the gas-phase reaction GeH3(OiPr) → GeH4 + Me2CO
functional: transition-state theory on r²SCAN-D4//PBE0-D3(BJ)
remark: not checked against measurements
base-10 logarithm of the high-pressure limiting rate constant (in s⁻¹) at 200 °C: -14.1
base-10 logarithm of the high-pressure limiting rate constant (in s⁻¹) at 300 °C: -9.4
base-10 logarithm of the high-pressure limiting rate constant (in s⁻¹) at 400 °C: -6.1

gas-phase reaction BMe2(NEtMe) → BMe2(NHMe) + C2H4
functional: transition-state theory on PBE0-D3(BJ)
remark: not checked against measurements
base-10 logarithm of the high-pressure limiting rate constant (in s⁻¹) at 200 °C: -24.2
base-10 logarithm of the high-pressure limiting rate constant (in s⁻¹) at 300 °C: -17.6
base-10 logarithm of the high-pressure limiting rate constant (in s⁻¹) at 400 °C: -12.9

gas-phase reaction TiCl3(NEt2) → TiCl3(NHEt) + C2H4
functional: transition-state theory on r²SCAN-D4//PBE0-D3(BJ)
remark: not checked against measurements
base-10 logarithm of the high-pressure limiting rate constant (in s⁻¹) at 200 °C: -16.6
base-10 logarithm of the high-pressure limiting rate constant (in s⁻¹) at 300 °C: -11.3
base-10 logarithm of the high-pressure limiting rate constant (in s⁻¹) at 400 °C: -7.5

gas-phase reaction GeH3(vinyl) → GeH2 + C2H4
functional: transition-state theory on ωB97M(2)//PBE0-D3(BJ)
remark: not checked against measurements
base-10 logarithm of the high-pressure limiting rate constant (in s⁻¹) at 200 °C: -13.7
base-10 logarithm of the high-pressure limiting rate constant (in s⁻¹) at 300 °C: -8.9
base-10 logarithm of the high-pressure limiting rate constant (in s⁻¹) at 400 °C: -5.6

gas-phase reaction SnCl3(O2CH) → SnHCl3 + CO2
functional: transition-state theory on r²SCAN-D4//PBE0-D3(BJ)
remark: not checked against measurements
base-10 logarithm of the high-pressure limiting rate constant (in s⁻¹) at 200 °C: -3.9
base-10 logarithm of the high-pressure limiting rate constant (in s⁻¹) at 300 °C: -0.9
base-10 logarithm of the high-pressure limiting rate constant (in s⁻¹) at 400 °C: 1.3

gas-phase reaction Lu(NEtMe)3 → LuH(NEtMe)2 + MeN=CHMe
functional: transition-state theory on CCSD(T)//PBE0-D3(BJ)
remark: not checked against measurements; the saddle lies below the separated products
base-10 logarithm of the high-pressure limiting rate constant (in s⁻¹) at 200 °C: 0.7
base-10 logarithm of the high-pressure limiting rate constant (in s⁻¹) at 300 °C: 4.2
base-10 logarithm of the high-pressure limiting rate constant (in s⁻¹) at 400 °C: 6.7

gas-phase reaction S(OEt)2 → S(OH)(OEt) + C2H4
functional: transition-state theory on CCSD(T)//ωB97M-V
remark: not checked against measurements
base-10 logarithm of the high-pressure limiting rate constant (in s⁻¹) at 200 °C: -13.1
base-10 logarithm of the high-pressure limiting rate constant (in s⁻¹) at 300 °C: -8.4
base-10 logarithm of the high-pressure limiting rate constant (in s⁻¹) at 400 °C: -5.0

gas-phase reaction SiMe3(NEt2) → SiMe3(NHEt) + C2H4
functional: transition-state theory on ωB97M(2)//PBE0-D3(BJ)
remark: not checked against measurements
base-10 logarithm of the high-pressure limiting rate constant (in s⁻¹) at 200 °C: -17.9
base-10 logarithm of the high-pressure limiting rate constant (in s⁻¹) at 300 °C: -12.5
base-10 logarithm of the high-pressure limiting rate constant (in s⁻¹) at 400 °C: -8.6